Formula	Symmetry	Case	Functional	Result
δ-WN	#187	-	DFT-PBEsol	mean magnitude of the group velocity on the Fermi surface 7.239 10⁵ m/s
FeCoPtNi	#47	-2% biaxial strain in the (001) plane	DFT-PBE	average volume per atom 12 A^3/atom